atomic Cl adsorbed on hydroxylated wurtzite ZnO(0001), with 5.6 bridging OH per nm² (coverage 0.92 per nm²) was studied in r2SCAN+rVV10 (remark: the program warned about an electronic state; a self-trapped state could be lower; the gap nearly closes, so it's sensitive to the cell and method; the slab has an unscreened polarization field; a bond of the surface opens), where its highest harmonic wavenumber of the adsorbate equals 293 cm-1.